ZnEt2 adsorbed on bare Ge(111), with adatoms and rest atoms (2×2), coverage 0.60 per nm², intact
functional: r2SCAN+rVV10 in VASP
remark: this method missed its lab check; at best metastable, as a reacted form is lower in r2SCAN+rVV10
adsorption energy (negative if bound): -0.71 eV

amorphous ternary oxide containing indium and zinc in a mole ratio of 1 to 2, Zn atom (neighbours O at 1.92, 1.95, 1.96 and 2.07 Å; nearest metal Zn at 2.64 Å), defect-free, quenched sample 5
functional: HSE06 ΔSCF on r2SCAN geometries
remark: not checked against measurements; a learned potential made the glass
core-level Zn 2p binding-energy shift (relative to its element's mean in the defect-free film): 0.01 eV

polar tetragonal (P4mm) PbZr0.5Ti0.5O3(001) slab between the (001) faces of two short-circuited palladium electrodes, 16 cation planes thick, ending in (Zr,Ti)O2 below and PbO above, ordered alloy, fcc Pd strained to fit the film, single domain
functional: RPBE on r2SCAN+rVV10 geometries
remark: not checked against measurements; sensitive to the k-mesh; sensitive to spin; an interface reacted
difference between the polarities in the two interfaces' mean electron barrier (polarized up minus down): 0.71 eV

InP (space group F-43m), Ni_In at the P core of the perfect 60° dislocation, Burgers vector 1/2⟨110⟩, line along ⟨110⟩, glide plane (111), core structure: glide set, with a 5/7 ring and a single period, one defect per 16.7 Å of line
functional: r2SCAN meta-GGA
distance from Ni to its nearest atom (in the bulk, charge -1): 2.32 Å
Löwdin charge of Ni (in the bulk, charge -1): 0.86 e
Hirshfeld moment of Ni (in the bulk, charge -1): 1.29 μB

bixbyite In2O3 (space group Ia-3), K on In's site, on the 8a site with 6 O neighbours at a mean 2.18 Å
functional: r2SCAN meta-GGA
remark: the spin is unsure
unpaired electrons (charge +2): 0.0
unpaired electrons (charge +1): 1

zircon-type HfSiO4, nearest-neighbor V_O–Ti_Hf pair, charge -1, spin 1/2, about Cs symmetry, nucleus: Ti with 7 O at 2.11 to 2.27 Å, part of the defect and with the most spin
functional: DD-PBE0 on HSE06 geometries
remark: transition-metal guests' couplings missed their lab check; the orbital term is left out, and may be large
axial ⁴⁷Ti hyperfine coupling b (A∥ = a + 2b): 18.7 MHz

gaseous Rh(Me-amd)(CO)2, name: dicarbonyl(N,N'-dimethylacetamidinato)rhodium
functional: G0W0@ωB97X-D3(BJ)//ωB97X-D3(BJ)
remark: not checked against measurements
binding energy of occupied level 25 (counted from the highest, with levels of like energy grouped): 29.2 eV
binding energy of occupied level 26 (counted from the highest, with levels of like energy grouped): 34.6 eV

amorphous InGaZnO4 with a low mass density of 5.24 g cm⁻³, Zn atom (neighbours O at 1.87, 1.88 and 1.90 Å; nearest metal Ga at 2.83 Å; 2.78 Å from the defect) at an O vacancy holding one H (charge 0; as H on metal; the missing O was bonded to 2 Ga and 1 Zn; nearest metals Ga at 2.1 Å, Ga at 2.5 Å, Zn at 2.7 Å, Ga at 3.4 Å and In at 3.4 Å)
functional: LAK on r2SCAN geometries
remark: not checked against measurements; a learned potential made the glass; the isotropic part lacks core polarization; this form is never the stable one in HSE06
isotropic ⁶⁷Zn hyperfine coupling: -6.4 MHz
principal ⁶⁷Zn hyperfine value (smallest in size): -6.0 MHz
principal ⁶⁷Zn hyperfine value (middle in size): -6.5 MHz
principal ⁶⁷Zn hyperfine value (largest in size): -6.8 MHz

interstitial O in amorphous In-Zn oxide (In:Zn = 2:1), at a site where it rests at charge 0 as a peroxide ion, with O bonded to In at 2.11 Å, In at 2.23 Å, and O bonded to Zn at 1.97 Å, In at 2.20 Å
functional: HISS
remark: a learned potential made the glass; not checked against measurements, and a related check on crystals missed; a single hole may be bound too weakly; one site in one model; includes a lasting rearrangement of the glass
transition level below conduction band (0/-1): 0.65 eV
transition level below conduction band (-1/-2): 1.59 eV
transition level above valence band (0/-1): 2.20 eV
transition level above valence band (-1/-2): 1.26 eV

monoclinic HfO2, nearest-neighbor Sc_Hf–C_O pair, charge 0, spin 1/2, on the O site with 3 Hf at a mean 2.08 Å, about C1 symmetry, nucleus: Hf with 7 O at 2.03 to 2.23 Å, 3.13 Å from the atom with the most spin
functional: HSE06 hybrid DFT
remark: the isotropic part lacks core polarization
principal ¹⁷⁷Hf hyperfine value (smallest in size): 23.3 MHz
principal ¹⁷⁷Hf hyperfine value (middle in size): 23.4 MHz
principal ¹⁷⁷Hf hyperfine value (largest in size): 28.2 MHz

gaseous BMe2(NiPr2)⁺, doublet, cation of: (diisopropylamino)dimethylborane
functional: ωB97X-D3(BJ)
zero-point energy: 7.459 eV

wurtzite AlN (space group P63mc), Pt_Al, net spin 3 μB at charge 0 and 2 μB at charge -1
functional: HSE06 hybrid DFT
transition level above valence band (0/-1): 2.83 eV
transition level below conduction band (0/-1): 2.76 eV

amorphous Al2O3 sandwiched between TaN(001) electrodes, Al atom (bonded to 6 O at 1.85 to 2.18 Å; 3.8 Å into the amorphous Al2O3 from the electrode's outer plane) in a stack
functional: r2SCAN meta-GGA
remark: one small model of the interface; the stack has a lower, rebuilt form
Bader charge of Al (ground state): 2.60 e
gain of electrons on the atom with a core hole (in the bands within about 1 eV of the Fermi level): 0.00

initially clean Si(100)-p(2×2) with buckled dimers after adsorption of 1.7 N atoms per nm², 1.18 nm² cell
functional: RPBE//r2SCAN+rVV10
remark: a rebuilt layer, which a real surface needn't reach; r2SCAN+rVV10 missed its lab check on level shifts
shift of the vacuum level from the unmodified surface (against the potential deep in the slab): -0.09 eV

vacancy on the Si site near the Al2O3-on-4H-SiC(0001) interface, 3.3 Å into the 4H-SiC from interface 1, the Si face, (0001), of 4H-SiC against Al2O3, at a site bonded to 4 C
functional: HSE06 hybrid DFT
remark: one site in one model
net spin moment (charge state -2): 2 μB
shortest distance across the vacancy, C-C (charge state -2): 3.28 Å
largest Hirshfeld spin of one atom, on C (charge state -2): 0.49 μB

C (space group Fd-3m), I on C's site
functional: r2SCAN with HSE06 band edges
remark: the host's gap may be too narrow
transition level above valence band (+1/0): 3.33 eV
transition level below conduction band (+1/0): 1.96 eV